First-principles data

When interstitial O in a-InGaZnO4 at a reduced density of 5.53 g/cm³ (charge -1, with O bonded to Zn at 1.91 Å, In at 2.12 Å) is calculated with r2SCAN (remark: a learned potential made the glass), the Bader charge of that O is -0.77 e.